DFT results

| crystal | space group | method | result |
|---|---|---|---|
| Gd5Si4 | Pnma, no. 62 | r2SCAN | Si–Si nearest-neighbor distance 2.45 Å; minimum Gd–Si interatomic distance 2.90 Å |
| SnP2H8Br6 | Fm-3m, no. 225 | r2SCAN+rVV10 | formation energy relative to the convex hull 0.0 meV atom⁻¹; cohesive energy 2.64 eV atom⁻¹; D_calc 3.36 g cm⁻³; formation energy with SOC -0.394 eV atom⁻¹ |
| KNaWO2F4 | P4/nmm, no. 129 | r2SCAN | atomic volume 16.4 Å³ per atom |
| La2CoHfO6 | P21/c, no. 14 | r2SCAN+U | formation energy -3.36 eV atom⁻¹ |
| Sc3In3ZrSe8 | R-3m | r2SCAN+rVV10 | B/G 1.46; longitudinal wave velocity 3.87 km/s; sound velocity vT (shear mode) 2.32 km/s; average elastic wave velocity vm 2.56 km/s; TD 257 K; minimum lattice thermal conductivity κ_min 0.54 W m⁻¹ K⁻¹ |
| LaSnSe | I4/mmm, no. 139 | HSE06 | theoretical band gap with SOC 0.00 eV |
| BaSrAs | P21/m, no. 11 | r2SCAN+rVV10 | minimum Sr–As interatomic distance 3.09 Å; minimum Ba–As interatomic distance 3.21 Å |
| EuBi3V4O16 | P-4m2 | r2SCAN | net magnetic moment μ 0.25 μB/atom |
| CaRhGa6 | P4/mmm, no. 123 | r2SCAN | bandwidth of hyperbolic dispersion 0.00 eV; average interband ε₂ between 800 and 2500 nm 37 |
| Sr15Pd5O24 | C2, no. 5 | r2SCAN | Bader partial charge averaged over Sr sites 1.58 e; Bader partial charge averaged over Pd sites 1.23 e; Bader partial charge averaged over O sites -1.24 e |
| Sr2YAsO6 | Fm-3m | r2SCAN | conduction-band density-of-states effective mass 1.1 m₀; effective conduction band density of states (300 K) 2.8e+19 cm⁻³; energy difference between the first and second conduction bands 0.89 eV; valence-band hole effective mass 2.1 m₀; density of states effective mass of holes 5.9 m₀; Nv at 300 K 3.6e+20 cm⁻³ |
| Ba2Mg4InGa3 | P-4m2 | r2SCAN | Ba-5d N(EF) per eV per Ba atom 0.75; In-5s N(EF) per eV per In atom 0.053; In-5p N(EF) per eV per In atom 0.58; Ga-4s N(EF) per eV per Ga atom 0.038; Ga-4p N(EF) per eV per Ga atom 0.93 |
| Y2CuSe4 | P21/m, no. 11 | r2SCAN | minimum Cu–Se interatomic distance 2.35 Å; minimum Y–Se interatomic distance 2.84 Å |
| K2IF7 | C2/c | r2SCAN | atomic volume 16.1 Å³ per atom |
| C13H13NO2 | Cc, no. 9 | r2SCAN+rVV10 | energy separation between the two highest valence bands 0.01 eV |
| RbRhH4 | P-1, no. 2 | r2SCAN | effective mass of holes in the a direction 0.58 m₀; effective mass of holes at 16° to the ab-plane normal 18 m₀ |